{"formula": "V₃Au", "sg": "Cmmm, #65", "xc": "r²SCAN", "electronic density of states near the Fermi level (within about 0.2 eV) [states/eV per atom]": 1.056, "average Fermi velocity [10⁵ m/s]": 2.628, "isotropically averaged Drude plasma energy [eV]": 4.626, "orientation-averaged ρλ product [10⁻¹⁶ Ω m²]": 8.779}
{"formula": "hexagonal Pd2Ge", "sg": "P-62m", "case": "-3% biaxial strain in the (0001) plane", "xc": "MS-B86bl", "electronic density of states near the Fermi level (within about 0.2 eV) [states/eV per atom]": 0.220, "ΔE vs. the undeformed cell [meV atom⁻¹]": 16.95, "average in-plane stress (tensile positive) [GPa]": -5.458}
{"formula": "CsO₂F₂", "sg": "C2/m, #12", "case": "in the unit cell of RbO₂F₂", "xc": "AM05", "remark": "doubtful: it relaxed to a cell whose proportions differ from the given one's by over 8%", "electronic density of states near the Fermi level (within about 0.2 eV) [states/eV per atom]": 1.008}
{"formula": "A15 Cr₃Ge", "case": "(001) in-plane biaxial strain of -3%", "xc": "SG4", "electronic density of states near the Fermi level (within about 0.2 eV) [states/eV per atom]": 0.718, "ΔE vs. the undeformed cell [meV atom⁻¹]": 39.04, "average in-plane stress (tensile positive) [GPa]": -18.55}
{"formula": "BaCdGa", "sg": "P6₃/mmc, #194", "case": "in the unit cell of BaCdSn", "xc": "PBEsol+SOC", "electronic density of states near the Fermi level (within about 0.2 eV) [states/eV per atom]": 1.194}
{"formula": "LuAg₂In", "sg": "Fm-3m, #225", "case": "in the unit cell of ScAg₂In", "xc": "WC", "electronic density of states near the Fermi level (within about 0.2 eV) [states/eV per atom]": 0.331, "average Fermi velocity [10⁵ m/s]": 7.734}
{"formula": "V₂AlC MAX phase", "xc": "LDA", "electronic density of states near the Fermi level (within about 0.2 eV) [states/eV per atom]": 0.541}
{"formula": "MgAg₂Cu", "sg": "I4/mmm, #139", "case": "(110) in-plane biaxial strain of +2.4%", "xc": "HSE12s", "electronic density of states near the Fermi level (within about 0.2 eV) [states/eV per atom]": 0.256, "average Fermi velocity [10⁵ m/s]": 14.55, "average in-plane stress (tensile positive) [GPa]": 3.071}
{"formula": "NbGeAs", "sg": "I4mm, #107", "xc": "TM", "electronic density of states near the Fermi level (within about 0.2 eV) [states/eV per atom]": 0.453, "average Fermi velocity [10⁵ m/s]": 6.203}
{"formula": "BaCuInSi₂", "sg": "I-4m2, #119", "xc": "HSE06", "electronic density of states near the Fermi level (within about 0.2 eV) [states/eV per atom]": 0.149}
{"formula": "Mo₂Si₂C", "sg": "P6₃/mmc, #194", "case": "in the unit cell of Mo₂Ga₂C", "xc": "r2SCAN+rVV10+SOC", "electronic density of states near the Fermi level (within about 0.2 eV) [states/eV per atom]": 0.636}
{"formula": "SnSiC", "sg": "P-3m1, #164", "case": "+3% axial strain in the [1-100] direction", "xc": "revTPSS", "electronic density of states near the Fermi level (within about 0.2 eV) [states/eV per atom]": 0.136}